Calculated properties

FeO (iron(II) oxide) [#15], gap: HSE06, wavelength: 496, thickness: 200 by r2SCAN+U with independent particles and HSE06's gap, at long wavelengths → long-wave refractive index by independent particles 2.18, long-wave birefringence by independent particles 0.050 [experimental value: FeO (cubic, Fm-3m): refractive index = 2.32 (at 589 nm, 298 K)]
stannite-type CuZn2GaSe4, gap: HSE06, wavelength: 589, thickness: 500 by r2SCAN with independent particles and HSE06's gap, at long wavelengths → long-wave refractive index by independent particles 2.62, long-wave birefringence by independent particles 0.026
TiO2-II [Pbcn], gap: HSE06, wavelength: 589, thickness: 500 by r2SCAN with independent particles and HSE06's gap, at long wavelengths → long-wave refractive index by independent particles 2.41, long-wave birefringence by independent particles 0.167 [experimental value: TiO2 (phase not stated): refractive index = 2.584 (single crystal); TiO2 (rutile, P42/mnm): size of the birefringence = 0.287 (mean value)]
TbS2 (terbium disulfide) [#14], gap: HSE06, wavelength: 633, thickness: 500 by r2SCAN+rVV10 with independent particles and HSE06's gap, at long wavelengths → long-wave refractive index by independent particles 2.91, long-wave birefringence by independent particles 0.484